Task: estimate the mBEEF result for CsGeBiBr6 (P312, No. 149).
Answer: atomic volume 42 Å³ per atom

Task: estimate the PET-MAD-S 1.6 (machine-learned potential) result for stannite Cu2CdSiTe4 (I-42m).
Answer: bulk modulus B 52 GPa